Compound  Symmetry  System  Theory  Surface energy γ [J m⁻²]
hexagonal TiCrAs  P-62m  (10-10) slab, 22.7 Å thick film  PBEsol  2.31